Simulation summary

Crystal & Space group & Method & Volume [Å³ per atom] \\
\hline
CuPd$_3$O$_6$ & Cmmm, orthorhombic & DFT (r2SCAN) & 10.9 \\
K$_2$SnAsO & P2$_1$/m, monoclinic & r²SCAN+rVV10 & 25.4 \\
UCa$_{2}$Na$_{2}$S$_{6}$ & C2/m & r²SCAN+rVV10 & 24.2 \\
Ti$_6$IrGa$_3$ & P2$_1$/m, monoclinic & DFT (r2SCAN) & 15.6 \\
Y$_{12}$Rh$_6$Bi & Im$\bar{3}$, cubic & DFT (r2SCAN) & 25.9 \\
Ta$_4$Nb$_5$W$_2$ & P$\bar{1}$, triclinic & DFT (r2SCAN) & 17.6 \\
Rb$_2$NaZnCl$_5$ & Cmc2$_1$, orthorhombic & r²SCAN+rVV10 & 27.5 \\
CaBeO$_2$ & P3$_1$21, trigonal & DFT (r2SCAN) & 10.5 \\
KCuInCl$_6$ & C2, monoclinic & r²SCAN+rVV10 & 26.8 \\
SrScPd$_2$Al & I$\bar{4}$m2, tetragonal & DFT (r2SCAN) & 21.8 \\
Zr$_2$RhGa$_2$ & P4/mbm, tetragonal & DFT (r2SCAN) & 17.6 \\
SrRhO$_3$ & Cmcm, orthorhombic & DFT (r2SCAN) & 12.1 \\
Sc$_5$MgAl$_6$ & Immm, orthorhombic & DFT (r2SCAN) & 19.0 \\
ScCoRuGe & F$\bar{4}$3m, cubic & DFT (r2SCAN) & 13.7 \\
MgPuBr$_4$ & P2/m, monoclinic & r²SCAN+rVV10 & 29.7 \\
CsPbScF6 & P312 & DFT (r2SCAN) & 22.2 \\
Fr$_2$AgBr$_5$ & I4mm, tetragonal & r²SCAN+rVV10 & 38.1 \\
MgPd3Zn2 & P4/mmm & DFT (r2SCAN) & 14.5 \\
TaCrCo & Imma, orthorhombic & DFT (r2SCAN) & 13.3 \\
La$_2$Bi$_2$O$_7$ & P2$_1$, monoclinic & DFT (r2SCAN) & 15.7 \\
FePt$_5$ & P4/mmm, tetragonal & DFT (r2SCAN) & 14.9 \\
Ba$_2$Sr$_6$RhAu & Fm$\bar{3}$m, cubic & DFT (r2SCAN) & 46.6 \\
Pd5Te8Se2 & Cm & r²SCAN+rVV10 & 23.5 \\
LaMn$_2$Al$_3$ & P6/mmm, hexagonal & DFT (r2SCAN) & 19.0 \\